DFT results

With DD-r2SCANH, we obtain for the neutral point defect V_Ba (14-fold site) in Ba2Ca2PBiO [I4mm, no. 107] (35-atom supercell) (remark: doubtful) a net spin moment of the cell of 2 μB.
With RS-DDH, we obtain for P substituting for Te in Na3TeH [P63/mmc] (1 in 6) a net spin moment of the cell of 1 μB and a largest spin moment on one atom of 0.327 μB.
With r2SCAN meta-GGA, we obtain for the neutral point defect V_Ti in Cu2Ni5Ti [I4/mmm, no. 139] (32-atom supercell) (remark: doubtful) a net spin moment of the cell of 5.015 μB.
Calculations on the neutral point defect V_La in CrLa3BeS7 [P63, no. 173] (24-atom supercell) with r2SCAN meta-GGA (remark: not the ground state; doubtful: the moment doesn't fit the electron count, so bands are partly filled on this k-mesh) yield a net spin moment of the cell of 7.519 μB and a largest spin moment on one atom of 2.765 μB.
With MN15-L, we obtain for Br substituting for Se in Ag2AlBSe4 [I-4] (1 in 16) a net spin moment of the cell of 1 μB and a largest spin moment on one atom of 0.203 μB.
Calculations on the point defect Au_Sn in SnCa2O4 [Pbam, no. 55] (1 out of 4) with WC yield a net spin moment of the cell of 0.999 μB and a largest spin moment on one atom of 0.316 μB.
With r2SCAN+rVV10, we obtain for Co substituting for Hg in zinc-blende HgSe [F-43m] (1 in 27) (remark: doubtful: the moment doesn't fit the electron count, so bands are partly filled on this k-mesh) a net spin moment of the cell of 2.751 μB and a largest spin moment on one atom of 2.386 μB.
Calculations on Co substituting for V in tetragonal zircon BiVO4 [I41/amd] (1 in 6) with r2SCAN meta-GGA yield a net spin moment of the cell of 4 μB and a largest spin moment on one atom of 2.566 μB.
With r2SCAN meta-GGA, we obtain for the point defect Ni_In in chalcopyrite InCuTe2 (1 out of 8) (remark: doubtful: the moment doesn't fit the electron count, so bands are partly filled on this k-mesh) a net spin moment of the cell of 1.289 μB and a largest spin moment on one atom of 0.874 μB.
With GGA-PBEsol, we obtain for the point defect Sb_Ni (site 2 of 2) in WNiO4 [C2/m, no. 12] (1 out of 4) a net spin moment of the cell of 5 μB and a largest spin moment on one atom of 1.419 μB.
With r2SCAN meta-GGA, we obtain for the point defect Rh_Zr in Ruddlesden-Popper ZrBa2O4 [I4/mmm, no. 139] (1 out of 5) a net spin moment of the cell of 1 μB and a largest spin moment on one atom of 0.496 μB.
With HSE06+D3(BJ), we obtain for a neutral Ti interstitial in TiBr2 [C2/m] (36-atom cell) a net spin moment of the cell of 4 μB and a largest spin moment on one atom of 1.621 μB.
Calculations on the point defect La_Ba (6-fold site) in HfBa4O6 [R-3c, no. 167] (1 out of 16) with GGA-PBEsol (remark: doubtful) yield a net spin moment of the cell of 1 μB.
With DFT-LDA, we obtain for the point defect Sb_Se (site 2 of 2) in ordered MgSe0.5Te0.5 [Cm, no. 8] (1 out of 12) a net spin moment of the cell of 1 μB and a largest spin moment on one atom of 0.536 μB.
With r2SCAN meta-GGA, we obtain for Zr substituting for W in wolframite-type MgWO4 [P2/c] (1 in 4) a net spin moment of the cell of 2 μB and a largest spin moment on one atom of 0.711 μB.
Calculations on the point defect Re_In in orthorhombic InS (1 out of 16) with revM06 yield a net spin moment of the cell of 2 μB and a largest spin moment on one atom of 1.856 μB.
Calculations on a neutral La vacancy in LaSc3O6 [R3] (40-atom cell) with GGA-PBEsol yield a net spin moment of the cell of 3 μB and a largest spin moment on one atom of 0.301 μB.
Calculations on a neutral Al interstitial in AlBrI2 [Cm] (36-atom cell) with PBEsol+D3 yield a net spin moment of the cell of 1 μB and a largest spin moment on one atom of 0.111 μB.
Calculations on Lu substituting for Sr in SrPdBi2O6 [R3] (1 in 4) with GGA-PBEsol (remark: doubtful) yield a net spin moment of the cell of 0.481 μB and a largest spin moment on one atom of 0.079 μB.
Calculations on the point defect Bi_Te (site 1 of 2) in ordered InTe0.5Se0.25S0.25 [R3m, no. 160] (1 out of 8) with optPBE-vdW (remark: doubtful) yield a net spin moment of the cell of 0.482 μB and a largest spin moment on one atom of 0.130 μB.
With r2SCAN+D3(BJ), we obtain for the point defect Br_Se (site 3 of 7) in ordered Ga0.625Al0.375Te0.125Se0.875 [P3m1, no. 156] (1 out of 21) (remark: doubtful: the moment doesn't fit the electron count, so bands are partly filled on this k-mesh) a net spin moment of the cell of 0.625 μB and a largest spin moment on one atom of 0.033 μB.
With HLE17, we obtain for the neutral point defect V_H (next to 1 S) in Cs2H2SSe [P1, no. 1] (36-atom supercell) a net spin moment of the cell of 1 μB.
With vdW-DF2, we obtain for the point defect Pb_In (6-fold site) in hexagonal In2ZnS4 [P-3m1, no. 164] (1 out of 12) (remark: doubtful) a net spin moment of the cell of 0.335 μB and a largest spin moment on one atom of 0.048 μB.
Calculations on the neutral point defect V_Bi in Bi2LaLi2Na [C2/m, no. 12] (24-atom supercell) with PBEsol+D3 (remark: doubtful: the moment doesn't fit the electron count, so bands are partly filled on this k-mesh) yield a net spin moment of the cell of 0.624 μB and a largest spin moment on one atom of 0.117 μB.